Calculated properties

A substitutional Sb impurity at the Pb site (Sb_Pb) in HPb2PF10 in P-1 (sublattice concentration 1/4) was studied in DFT-HSE06 (remark: doubtful: differences from other cells or methods may come from unequal k-meshes, smearings or other settings), where its maximum local spin moment equals 0.200 μ_B.